First-principles data

formula	symmetry	case	expt.	method	result
GeIr	No. 62	-	band gap = 0 eV (B13, MnP type, a metal, no gap)	PBEsol	calculated energy band gap 0.00 eV
In2Ga6Se7S	Cm	sheet, 2 layers	-	r2SCAN+D4	cleaving energy 0.24 J/m2